We ran r2SCAN+D3(BJ) on Te$_2$P$_2$S (space group C2/m, #12) and found that its volume per atom is 23.2 Å³/atom.